Simulation summary

Task: estimate the RPBE//rev-vdW-DF2 result for the reaction AlH3(N(CH3)3)* → AlH2(N(CH3)3)* + H* on Al-terminated θ-CuAl2(001) precovered with 0.5 iPr-amd per nm² (1.83 nm² cell, iPr-amd: N,N'-diisopropylacetamidinate).
Answer: barrier height from the adsorbed reactant to the transition state 0.57 eV and E$_a$,app (from the gas-phase reactant) -0.28 eV

Q: What does TASK on r2SCAN geometries give for ZnSe (F-43m) with 6.25% of the Zn atoms replaced by Na (1.4×10²¹ cm⁻³) (neutral dopants in a periodic supercell, undoped r2SCAN lattice parameters, without SOC) (remark: the same calculation in HSE06 missed its lab check)?
A: The theoretical band-gap change ΔE$_g$ for jellium hole doping of the pure host to the same carrier concentration is 0.046 eV, the increase in the optical gap ΔE$_g$,opt (undoped host, equal hole density in jellium) is 0.470 eV, the optical mass of the pristine host at the same hole density with compensating jellium is 0.723 m_0 and the unscreened plasma energy of the undoped host at the same hole concentration with a jellium background is 1.62 eV.

Q: What does r2SCAN give for a Ga atom (bonded to 5 O; 3.66 Å from the defect) at an O vacancy (charge 0; the missing O was bonded to 3 Ga; nearest metals Ga at 1.5 Å, Ga at 1.5 Å, Ga at 3.4 Å, Ga at 3.7 Å and Ga at 3.7 Å) in amorphous In-Ga oxide (In:Ga = 1:5) (remark: not checked against measurements; a learned potential made the glass; includes a lasting rearrangement of the glass; with the core hole its sign may differ)?
A: The initial-state Ga 1s core-level shift (CLS) from the mean Ga binding energy in the defect-free film is 0.32 eV and the Ga 1s binding energy shift in the initial-state approximation, relative to the same atom without the defect is 0.08 eV.

Task: estimate the r2SCAN result for polar orthorhombic (Pca21) ZrO2 with La on 6.25% of the cation sites and Nb on 6.25% of the cation sites (clamped to the polar phase's (001) plane at -2% biaxial strain, in its own lowest orientation, one quasi-random Zr28La2Nb2O64 cell) (remark: not checked against measurements).
Answer: shortest pseudocubic lattice parameter 5.006 Å, intermediate axis length of the pseudocubic unit cell 5.206 Å and longest edge of the pseudocubic cell 5.332 Å

Task: estimate the r2SCAN result for a beryllium-for-aluminum substitution adjacent to a titanium-for-aluminum substitution in AlN (lowest-energy structure taken separately for each charge) (remark: not checked against measurements).
Answer: P$_{min}$ (q = +1, E$_F$ at VBM), lowest principal value of the elastic dipole tensor P$_{ij}$ (P > 0 for expansion) -1.9 eV, intermediate principal value of the elastic dipole tensor (positive = expansive) for charge state +1, Fermi level at the VBM -1.6 eV and elastic dipole tensor, max. principal value (q = +1, E$_F$ at VBM, > 0 for expansion) 6.5 eV

Task: estimate the harmonic transition-state theory on rev-vdW-DF2 result for HCOOH* → HCOO* + H* on Rh(111) precovered with 3.0 PF$_3$/nm² (1.01 nm² of surface per periodic cell) (remark: this method missed its lab check on clean surfaces' barriers; any barrier to entering the layer is left out).
Answer: log10 of the reactive sticking coefficient at 300 °C, neglecting site blocking by the layer -0.1

Task: estimate the harmonic transition-state theory on r2SCAN+rVV10//rev-vdW-DF2 result for the reaction Al(Me-amd)(CH3)* → Al(CH3)* + Me-amd* on Al/Cu-terminated η2-CuAl(001) (axes b < c < a) (Me-amd: N,N'-dimethylacetamidinate) (remark: the same calculation in rev-vdW-DF2 missed its lab check on barriers; the saddle has no imaginary mode on a rigid slab).
Answer: lg(k$_{fwd}$/s⁻¹) at 200 °C 1.6, lg(k$_{fwd}$/s⁻¹) at 300 °C 3.7, lg(k$_{fwd}$/s⁻¹) at 400 °C 5.2 and log₁₀(k_−1/s⁻¹), reverse step, per site with θ = 1 for each reacting adsorbate, T = 300 °C 7.8

Q: What does r2SCAN+rVV10 give for a single Ni adatom on Ta(110) with both in-plane lattice constants reduced by 1.5%?
A: The shortest distance to an Ta atom at the transition state of the lowest-barrier hop is 2.37 Å, the Δz from the clean surface's topmost atom, at the saddle point of the hop with the lowest activation energy is 1.80 Å, the Bader charge at the saddle point for the most favorable hop is -0.61 e and the adatom local spin magnetic moment, magnitude, by Hirshfeld analysis at the saddle of the minimum-barrier hop is 0.00 Bohr magnetons.

Q: What does binary-encounter-Bethe (BEB) theory on Hartree-Fock orbitals with an ωB97M-V threshold give for gaseous NH2Cl (name: chloroamine) (remark: this method missed its lab check)?
A: The σ$_{max}$ (total electron-impact ionization) is 5.80 Å².

Task: estimate the LDA result for wurtzite AlN with Ga on 4.17% of the cation sites and Gd on 4.17% of the cation sites (stress-free, one quasi-random Al44Ga2Gd2N48 cell, lowest unconstrained path found for polarization reversal in 48 formula units) (remark: not checked against measurements).
Answer: polarization switching barrier 88.4 meV per formula unit

Task: estimate the binary-encounter-Bethe (BEB) theory on G0W0 levels//ωB97X-D3(BJ) result for gaseous Si(OMe)2(OtBu) (name: (tert-butoxo)dimethoxosilicon) (remark: not checked against measurements).
Answer: electron energy E$_{max}$ at peak ionization cross section 78 eV

Q: What does RPBE//r2SCAN+rVV10 give for the etch step (*N)2(*NH)Sn(NH2) + HCl(g) → (*N)2(*NH)SnCl + NH3(g) (HCl replacing NH2; Sn in place of the reacting Si atom) on β-Si$_3$N$_4$(0001) surface with 6.0 NH$_2$ groups and 6.0 NH groups per nm² (computational cell spanning 1.50 nm² in the surface plane) (remark: not checked against measurements)?
A: The relative energy of the separated products (separated reactants = 0) is -1.02 eV, the energy of the adsorbed products relative to the separated reactants is -0.57 eV and the energy required to desorb the volatile reaction product is -0.44 eV.